rev-vdW-DF2//r2SCAN+rVV10 predicts that the reaction Zn* + 2 F* + 2 CH4(g) → Zn(CH3)2(g) + 2 HF(g) at the added Zn atom (originally bonded to 5 F) on ZnF2(110) with a single extra ZnF2 formula unit (lateral cell area of 1.65 nm²) (remark: r2SCAN+rVV10 missed its lab check on which materials etch) has a total reaction energy per atom removed of 3.47 eV.
ωB97M-V//r2SCAN+rVV10 predicts that the reaction Zr* + 4 F* + 2 PMe3(g) → Zr vacancy + ZrF4(PMe3)2(g) at a top Zr atom (originally bonded to already come out onto the surface, 6.4 Å from its site, and has 6 F) on F-terminated m-ZrO2(-111) (18.0 F nm⁻²) (reconstructed surface, 1.33 nm² cell) (remark: not checked against measurements; the surface has many rebuilt forms, and lower ones may exist; the surface is metastable, as it has a lower form) has a total reaction energy per atom removed of 0.96 eV.
HSE06-D3(BJ)//r2SCAN+rVV10 predicts that the reaction Hf* + 4 F* + Sn(acac)2(g) → Hf vacancy + HfF3(acac)(g) + SnF(acac)(g) at a top Hf atom (originally bonded to 6 F) on HfF4(100) (1.52 nm² cell) (remark: r2SCAN+rVV10 missed its lab check on which materials etch) has a total reaction energy per atom removed of 2.70 eV.
ωB97M-V//r2SCAN+rVV10 gives the reaction Al* + 3 F* + 3 C2H6(g) → Al vacancy + Al(C2H5)3(g) + 3 HF(g) at a top Al atom (originally bonded to 4 F and 2 O) on amorphous AlOF (in a rebuilt form of the surface, 1.39 nm² cell) (remark: r2SCAN+rVV10 missed its lab check on which materials etch; one site of one small amorphous model) a total reaction energy per atom removed of 11.48 eV.
r2SCAN+rVV10 predicts that the reaction Al* + 3 F* + 2 C2H6(g) → AlF(C2H5)2(g) + 2 HF(g) at the added Al atom (originally bonded to 5 F) on α-AlF3(01-12) with one added AlF3 unit (1.92 nm² cell) (remark: this method missed its lab check on which materials etch) has a total reaction energy per atom removed of 7.52 eV.
r2SCAN+rVV10 predicts that the reaction Al* + 3 F* + 2 Hdmae(g) → Al vacancy + AlF(dmae)2(g) + 2 HF(g) (dmae = 2-dimethylaminoethoxide) at a top Al atom (originally bonded to 3 O and 3 F) on fluorinated α-Al2O3(0001), with 15.3 F per nm² (1.37 nm² cell) (remark: this method missed its lab check on which materials etch) has a total reaction energy per atom removed of 3.77 eV.
HSE06-D3(BJ)//r2SCAN+rVV10 predicts that the reaction Sc* + 3 F* + 3 HCOOH(g) → Sc vacancy + Sc(HCOO)3(g) + 3 HF(g) at a top Sc atom (originally bonded to 5 F) on 5-coordinated surface site of ScF3 (100) (lateral cell area of 1.62 nm²) (remark: r2SCAN+rVV10 missed its lab check on which materials etch; the vacancy's form may be peculiar to r2SCAN+rVV10) has a total reaction energy per atom removed of 5.47 eV.
HSE06-D3(BJ)//r2SCAN+rVV10 predicts that the reaction Zn* + 2 F* + HNMe2(g) → Zn vacancy + ZnF(NMe2)(g) + HF(g) at a top Zn atom (originally bonded to 4 F and 1 O) on fluorinated (10-10) facet of wurtzite-phase ZnO carrying 11.9 F per square nanometre (lateral cell area of 1.34 nm²) (remark: r2SCAN+rVV10 missed its lab check on which materials etch; the surface is metastable, as it has a lower form) has a total reaction energy per atom removed of 3.14 eV.
r2SCAN+rVV10 predicts that the reaction Mg* + 2 Hacnac(g) → Mg vacancy holding 2 H + Mg(acnac)2(g) (acnac = 4-iminopent-2-en-2-olate) at a top Mg atom (originally bonded to 5 O) on pristine MgO(100) surface (lateral cell area of 1.41 nm²) (remark: this method missed its lab check on which materials etch) has a total reaction energy per atom removed of 0.52 eV.
rev-vdW-DF2//r2SCAN+rVV10 predicts that the reaction Hf* + 4 F* + CH3OH(g) → Hf vacancy + HfF3(OCH3)(g) + HF(g) at a top Hf atom (originally bonded to already come out onto the surface, 6.3 Å from its site, and has 6 F) on F-terminated m-HfO2(-111) (18.3 F nm⁻²) (reconstructed surface, 1.31 nm² cell) (remark: r2SCAN+rVV10 missed its lab check on which materials etch; the surface has many rebuilt forms, and lower ones may exist; the surface is metastable, as it has a lower form) has a total reaction energy per atom removed of 2.58 eV.
rev-vdW-DF2//r2SCAN+rVV10 gives the reaction Ga* + 3 F* + 2 HI(g) → Ga vacancy + GaFI2(g) + 2 HF(g) at a top Ga atom (originally bonded to 5 F) on 5-coordinated surface site of GaF3 (01-12) (lateral cell area of 2.01 nm²) (remark: r2SCAN+rVV10 missed its lab check on which materials etch) a total reaction energy per atom removed of 2.54 eV.
ωB97M-V//r2SCAN+rVV10 gives the reaction Zr* + 4 F* + 3 SiCl4(g) → Zr vacancy + ZrFCl3(g) + 3 SiFCl3(g) at a top Zr atom (originally bonded to 6 F) on amorphous ZrF4 (1.39 nm² cell) (remark: r2SCAN+rVV10 missed its lab check on which materials etch; one site of one small amorphous model) a total reaction energy per atom removed of 2.07 eV.
rev-vdW-DF2//r2SCAN+rVV10 gives the reaction Y* + 3 F* + pyridine(g) → Y vacancy + YF3(py)(g) (py = pyridine) at a top Y atom (originally bonded to 8 F) on YF3(010) (lateral cell area of 1.66 nm²) (remark: not checked against measurements) a total reaction energy per atom removed of 4.17 eV.
rev-vdW-DF2//r2SCAN+rVV10 gives the etch reaction HfF4(s) + 2 CH4(g) → HfF2(CH3)2(g) + 2 HF(g) of HfF4 bulk (C2/c) (remark: only r2SCAN+rVV10 has a lab check's verdict) a total reaction energy per atom removed of 6.55 eV.
r2SCAN+rVV10 gives the reaction Zn* + 2 Cl* + HNMe2(g) → Zn vacancy + ZnCl(NMe2)(g) + HCl(g) at a top Zn atom (originally bonded to 4 Cl) on δ-ZnCl2(100) (1.82 nm² cell) (remark: this method missed its lab check on which materials etch) a total reaction energy per atom removed of 3.85 eV.
r2SCAN+rVV10 gives the reaction In* + 3 F* + 2 Sn(acac)2(g) → In vacancy + InF(acac)2(g) + 2 SnF(acac)(g) at a top In atom (originally bonded to 3 O and 3 F) on fluorinated (111) surface of cubic bixbyite In2O3, 3.4 F atoms/nm² (lateral cell area of 1.78 nm²) (remark: this method missed its lab check on which materials etch) a total reaction energy per atom removed of 4.84 eV.